| Formula | Case | Theory | Remark | net per-cycle Co growth at 300 °C [atoms/nm²] | net per-cycle Si growth at 300 °C [atoms/nm²] | net per-cycle Co growth at 400 °C [atoms/nm²] | net per-cycle Si growth at 400 °C [atoms/nm²] |
|---|---|---|---|---|---|---|---|
| thermal ALD of CoSi2 on Si-terminated CoSi2(111) from Co(tmeda)Cl2, then SiHCl3, then H2 | doses: 10 Pa for 2 s then 100 Pa for 10 s then 100 Pa for 10 s, with 5 s purges, tmeda: tetramethylethylenediamine | a mean-field microkinetic model on rev-vdW-DF2 (worse than guessing on published processes) | this model missed its lab check; growth from the precursor alone may be false; the precursor already loosens a ligand as it lands; the model has no sink for the precursor's carbon, so any that stays limits growth; some by-products' volatility is assumed; saturation is unsure, as dense layers rebuild the surface; self-limited growth, off the film's composition | 6.0 | 2.7 | 6.0 | 2.0 |